Computed values

With hybrid DFT (HSE06), we obtain for F5La3O2 [Pnma] a calculated minimum direct energy gap of 7.02 eV and a calculated energy gap including spin-orbit interaction of 6.98 eV. Calculations on FrP2S7V [C2] with hybrid DFT (HSE06) yield a calculated minimum direct energy gap of 2.44 eV and a calculated energy gap including spin-orbit interaction of 2.43 eV. With hybrid DFT (HSE06), we obtain for AgFr2I6In [Fm-3m] a calculated minimum direct energy gap of 0.12 eV and a calculated energy gap including spin-orbit interaction of 0.00 eV. Calculations on Br2Fr3I [P-3m1] with hybrid DFT (HSE06) yield a calculated minimum direct energy gap of 4.56 eV, a calculated energy gap including spin-orbit interaction of 4.22 eV and a calculated minimum vertical band gap in the presence of SOC of 4.22 eV.